wurtzite gallium(III) nitride, Be substituting for Ga adjacent to an interstitial F atom, charge -1, Cs symmetry, local vibrational mode: the 2nd highest of 7
functional: r²SCAN
remark: may lie within the host's longitudinal optical band
share of the mode's kinetic energy (on an N 1.79 Å from the defect's Be): 0.26
share of the mode's kinetic energy (on an N 2.07 Å from the defect's F): 0.25
share of the mode's kinetic energy (on an N 1.80 Å from the defect's Be): 0.24
share of the mode's kinetic energy (on the defect's F): 0.09

amorphous In-Ga-Zn oxide (In:Ga:Zn = 2:1:3), O atom (bonded to 1 In, 1 Ga and 1 Zn; to 2 In, 1 Ga and 1 Zn without the defect; 2.39 Å from the defect) at an O vacancy (charge +2; the missing O was bonded to 2 In and 1 Zn; nearest metals Zn at 2.3 Å, In at 2.3 Å, In at 2.8 Å, In at 3.1 Å and In at 3.2 Å)
functional: LAK on r²SCAN geometries
remark: such values missed their lab check; a learned potential made the glass
quadrupole coupling C_Q of ¹⁷O: 4.40 MHz

S→Rh substitution (S in place of Rh) at the Σ3 (112)[1-10] symmetric tilt GB in CsCl-structure RhAl, solute on the most highly compressed Rh site, 0.87 nm² of boundary per solute atom
functional: r²SCAN
remark: not checked against measurements
segregation energy from a substitutional site in bulk RhAl (negative if bound): -0.61 eV

trigonal Ta2C (tantalum hemicarbide) [P-3m1, #164], vacancy-assisted In migration, Ta sublattice, paired with V_Ta, rich limits at the elemental references or the onset of spontaneous vacancy formation, other compounds not considered
functional: r²SCAN
remark: this method missed its lab check; diffusion in real samples may be far faster
activation energy of diffusion with equilibrium vacancies (Ta-rich): 8.51 eV
activation energy of diffusion with equilibrium vacancies (C-rich): 7.41 eV

antipolar orthorhombic (Pbca) HfO2 with La on 6.25% of the cation sites and compensating vacancies on 1.56% of the O sites, clamped to the polar phase's (001) plane at +3% biaxial strain, in its own lowest orientation, one quasi-random Hf30La2O63 cell
functional: DFT-LDA
remark: not checked against measurements
calculated band gap (counting any defect levels): 3.68 eV

cubic PtAl2 (platinum dialuminide) [Fm-3m, #225], vacancy-assisted Co migration, substitutional on the Al site, paired with V_Al
functional: optB86b-vdW on r²SCAN geometries
magnetic moment of Co (in the lowest state): 0 μB

amorphous In-Ga oxide (In:Ga = 3:1), O atom (neighbours In at 2.07 Å (which has 5 O), In at 2.08 Å (5 O), In at 2.11 Å (5 O); 2.34 Å from the defect) at interstitial H (charge -1; as H on metal; nearest metals In at 1.8 Å, In at 2.1 Å, In at 2.3 Å, In at 2.8 Å and In at 3.5 Å)
functional: HSE06 on r²SCAN geometries
remark: such values missed their lab check; a learned potential made the glass; usually not the lowest form at this charge
quadrupole coupling C_Q of ¹⁷O: 6.39 MHz
field-gradient asymmetry η: 0.37

MgZn3Se4 [P-43m], interstitial As, an ordered alloy
functional: G0W0@r²SCAN + r²SCAN relaxation energies
remark: a lower state may be missing; the guest may have taken a host atom's site; an unsure finite-size correction; the host's gap may be too narrow; not converged with the cell's size; not checked against measurements
transition level above valence band (+3/+1): 0.58 eV

amorphous In-Ga-Zn-O (In:Ga:Zn = 5:1:3), O atom (bonded to 2 In and 1 Zn; 3.06 Å from the defect) at an O vacancy with one H 2.5 Å away (charge -1; as H on metal; the missing O was bonded to 3 In and 1 Zn; the metals nearest to the vacant site are In at 1.6 Å, In at 1.8 Å, Zn at 2.7 Å, In at 2.7 Å and In at 3.3 Å)
functional: LAK on r²SCAN geometries
remark: such values missed their lab check; a learned potential made the glass; metals trap two of the electrons, and in HSE06 such forms are almost never as stable as charge +1
quadrupole coupling C_Q of ¹⁷O: 4.13 MHz

amorphous Si2N2O with 1.7 NH2, 3.4 OH and 3.4 NH per nm², O atom (bonded to H and C; donating an H bond to O) of intact adsorbed hexafluoroacetylacetone (enol), coverage 0.85 per nm²
functional: PBEsol ΔSCF on r²SCAN+rVV10 geometries
remark: not checked against measurements; one small patch, and a learned potential made the glass; the surface is metastable, as it has a lower form; at best metastable, as a reacted form is lower
core-level O 1s binding-energy shift (relative to O bonded to H and C in gaseous Hhfac): -2.71 eV

one In atom on free-standing pristine monolayer 1H-WSe2, at 6% biaxial tension
functional: r²SCAN+rVV10
remark: this method missed its lab check
binding energy (at its deepest site, against the free atom, positive if bound): 1.68 eV
energy relative to the free atom (at the transition state for passing through): 1.11 eV
energy relative to bulk In (at its deepest site): 0.96 eV
energy relative to bulk In (at the transition state for passing through): 3.76 eV

bare Al(111), C atom (in C4H10AlO; bonded to 3 H and C; one of 2 alike) of the adsorbed product of the step AlMe2(OiPr) → AlMe(OiPr)* + Me*, coverage 0.91 per nm²
functional: r²SCAN on r²SCAN+rVV10 geometries
remark: the product may have lower forms; the hole is probably overscreened in this small cell
Bader charge of C (with the core hole, counting its charge): -1.10 e
adsorbate's gain of Bader electrons with the core hole (which overstates the charge transfer): 0.68